| Crystal | Symmetry | Case | Functional | Remark | Near-Fermi-level density of states (DOS, window half-width ≈ 0.2 eV) [states/eV per atom] |
|---|---|---|---|---|---|
| MgSn5(10-10) | P-62m, No. 189 | 14.8 Å film | BEEF-vdW | doubtful | 0.467 |